Formula & Space group & System & expt. & Method & Remark & Result \\
\hline
rocksalt cadmium sulfide & Fm-3m & -0.5% uniaxial strain along [111] & unstrained CdS (phase not stated): band gap = 2.5 eV (macroscopic crystal) & MS-B86bl & - & calculated band gap 0.52 eV \\
rock-salt CsF & Fm-3m & - & - & GGA-PBEsol & - & hole mass (harmonic mean over directions) 1.819 m_e \\
TeCl3 & Cm & at 6 GPa & - & r2SCAN+D3(BJ) & without LO-TO splitting & highest zone-center phonon frequency 337 cm⁻¹ \\
MnCo2Al3 & Cmmm & - & - & GGA-PBEsol & not the ground state & net magnetic moment 0.00 μB per atom \\
MgPb2Zn2S5 & R3m & - & - & GGA-PBEsol & - & formation energy -0.69 eV per atom \\
ScTe & P63/mmc & - & - & PET-OMat-S (machine-learned potential) & without LO-TO splitting & highest zone-center phonon frequency 211 cm⁻¹ \\
AgYSe$_{2}$ & P3m1 & - & - & PET-OMAD-S (machine-learned potential) & - & bulk modulus 60 GPa \\
FeC$_{2}$N$_{2}$S$_{2}$ & C2/m & -1.5% uniaxial strain along [100] & - & r2SCAN+rVV10 & not the ground state & net magnetic moment 0.57 μB per atom \\